First-principles data

[optB88-vdW] ZrPtSn (F-43m), (110) surface, 13.6 Å film: work function φ = 4.0 eV
[GGA-PBE] tin(IV) oxide (SnO2), film, in (100) orientation,, about 7 Å thick, with Se for the outermost O: work function φ = 4.8 eV
[GGA-PBEsol] TiCrSb2, film, in (10-10) orientation,, about 14 Å thick, with Bi for the outermost Sb: work function φ = 4.6 eV
[RPBE] moly disulfide (MoS2), Re_{Mo} center in a sheet, 1 in 12: work function φ = 4.1 eV
[GGA-PBE] TaTiSi2, film, in (100) orientation,, about 7 Å thick (on the ordered crystal's own axes), with V for the outermost Ti: work function φ = 4.2 eV
[GGA-PBEsol] CaIn2 (P63/mmc), (11-20) surface, 7.3 Å film: work function φ = 3.8 eV
[PBE+D3(BJ)] tetragonal Ti5AlI2 (I4/mmm), free-standing 2D crystal, 2 layers: work function φ = 3.8 eV
[GGA-PBEsol] Li2Mg4CoAu (R-3m), (11-20) surface, 6.8 Å film: work function φ = 3.8 eV
[GGA-PBEsol] trigonal Ti2NbCN2 (P-3m1), (10-10)-oriented surface, 7.9 Å film: work function φ = 3.9 eV
[GGA-PBE] BiPd (P63/mmc), (11-20) surface, 8.6 Å film: work function φ = 4.3 eV
[GGA-PBE] orthorhombic Ni2GeSi (Pmn2_1), (100)-oriented surface, 6.7 Å film: work function φ = 4.4 eV
[rev-vdW-DF2] tetragonal yttrium nickel borocarbide (YNi2B2C) (I4/mmm), (100)-oriented surface, 7.0 Å film: work function φ = 4.4 eV